Calculated properties

When the neutral platinum vacancy (V_Pt) in monoclinic PdPtTe₄ (space group P2₁/c, #14) (24-atom cell, from the pure elements) is calculated with optB88-vdW (remark: doubtful: it includes the strain energy of another functional's geometry), the E_f is 0.38 eV.